Relaxed structures from a DFT study of the gas-phase protolysis Mo(CH2CHCH2)Cp(CO)2 + (CH3)2NNH2 → Mo(CH3N(CH3)NH)Cp(CO)2 + CH3CHCH2

They can include metastable forms and fragments. Learned potentials proposed many of the starting structures.

A free molecule (9 C, 12 H, 1 Mo, 2 N and 2 O atoms, singlet), relaxed in ωB97X-D3(BJ):
26
pbc="F F F"
Mo 0.147 -0.197 -0.642
C -0.892 -1.762 1.896
H -1.982 -1.62 1.869
H -0.581 -2.006 2.927
H -0.627 -2.582 1.217
N -0.228 -0.535 1.445
C -0.51 0.59 2.343
H -1.572 0.863 2.264
H -0.271 0.314 3.385
H 0.117 1.437 2.049
N 1.145 -0.652 1.154
H 1.405 -1.626 1.274
C -0.583 1.716 -1.762
H -1.64 1.908 -1.946
C 0.294 0.974 -2.608
H 0.035 0.513 -3.56
C 1.591 0.994 -2.005
H 2.493 0.536 -2.409
C 1.51 1.772 -0.815
H 2.326 1.946 -0.114
C 0.175 2.214 -0.663
H -0.211 2.831 0.148
C -1.531 -1.12 -1.058
O -2.501 -1.696 -1.311
C 0.763 -1.905 -1.316
O 1.131 -2.909 -1.761
